With RPBE on rescaled r²SCAN geometries, we obtain for a free-standing 2.34 nm thick (110) film of AuAl2 (space group Fm-3m) (11 atomic layers, 300 K, current along [001]) (remark: not checked against measurements) a ballistic conductance per unit width G/W of 17.1 G₀/nm, a ballistic conductance normalised to cross-sectional area of 0.558 ×10¹⁵ S/m², a bulk-normalized ballistic conductance per area of 0.768 and a ratio of electrical conductivity to that of the bulk for a common constant relaxation time of 0.544.
With PBEsol on rescaled r²SCAN geometries, we obtain for an unsupported 0.52-nm-thick nanosheet with (0001) faces, made of Al$_3$Pd$_2$ (space group #164) (5-atomic-layer slab, both surfaces Al-terminated, unrelaxed spacing of 1.02 Å to the subsurface Pd layer, T = 300 K, transport along [1-100]) (remark: not checked against measurements) a ballistic conductance per unit width G/W of 4.68 G₀/nm, a ballistic conductance normalised to cross-sectional area of 0.704 ×10¹⁵ S/m², a bulk-normalized ballistic conductance per area of 1.24 and a ratio of electrical conductivity to that of the bulk for a common constant relaxation time of 1.25.